- non-crystalline InGaZnO4, O atom (bonded to 2 In, 1 Ga and 1 Zn; to 1 In, 1 Ga and 1 Zn without the defect; 2.61 Å from the defect) at an O vacancy holding one H (charge +1; as H on metal; the missing O was bonded to 2 In and 1 Zn; nearest metals In at 2.1 Å, In at 2.1 Å, Zn at 2.3 Å, Ga at 2.9 Å and Zn at 3.1 Å): r2SCAN meta-GGA (remark: not checked against measurements; a learned potential made the glass; the structure isn't a minimum in HSE06; without the cell's charged background, about 0.2 eV higher per unit of positive charge; with the core hole its sign may differ) initial-state O 1s core-level binding energy shift relative to the O average in the defect-free film 0.55 eV, O 1s binding energy shift without final-state effects, relative to the same atom in the absence of the defect 0.50 eV
- a-In–Ga–Zn–O with cation ratio In:Ga:Zn = 2:3:1, O atom (bonded to 2 Ga; 1.75 Å from the defect) at interstitial H (charge -1; as a hydroxyl; nearest metals Zn at 2.5 Å, Ga at 2.5 Å, Ga at 2.6 Å, Ga at 2.8 Å and Ga at 3.2 Å): r2SCAN meta-GGA (remark: not checked against measurements; a learned potential made the glass; metals trap two of the electrons, and in HSE06 such forms are almost never as stable as charge +1; without the cell's charged background, about 0.2 eV higher per unit of positive charge; with the core hole its sign may differ) initial-state O 1s core-level binding energy shift relative to the O average in the defect-free film -0.62 eV, O 1s binding energy shift without final-state effects, relative to the same atom in the absence of the defect 0.09 eV
- a-In–Ga–Zn–O with cation ratio In:Ga:Zn = 2:1:2, O atom (bonded to 1 In, 1 Ga and 1 Zn; 3.85 Å from the defect) at interstitial H (charge -1; as a hydroxyl; nearest metals Ga at 2.3 Å, In at 2.4 Å, Zn at 2.7 Å, In at 2.7 Å and Zn at 2.8 Å): r2SCAN meta-GGA (remark: not checked against measurements; a learned potential made the glass; it may ionize in a larger cell; metals trap two of the electrons, and in HSE06 such forms are almost never as stable as charge +1; without the cell's charged background, about 0.2 eV higher per unit of positive charge; with the core hole its sign may differ) initial-state O 1s core-level binding energy shift relative to the O average in the defect-free film -0.15 eV, O 1s binding energy shift without final-state effects, relative to the same atom in the absence of the defect 0.19 eV
- a-In–Ga–Zn–O with cation ratio In:Ga:Zn = 1:1:4, O atom (bonded to 1 In, 1 Ga and 1 Zn; 2.80 Å from the defect) at an O vacancy holding one H (charge -1; as H on metal; the missing O was bonded to 1 In and 3 Zn; nearest metals Ga at 1.5 Å, In at 1.8 Å, Zn at 2.5 Å, Zn at 2.6 Å and Zn at 3.3 Å): r2SCAN meta-GGA (remark: not checked against measurements; a learned potential made the glass; metals trap two of the electrons, and in HSE06 such forms are almost never as stable as charge +1; without the cell's charged background, about 0.2 eV higher per unit of positive charge; with the core hole its sign may differ) initial-state O 1s core-level binding energy shift relative to the O average in the defect-free film -0.25 eV, O 1s binding energy shift without final-state effects, relative to the same atom in the absence of the defect -0.21 eV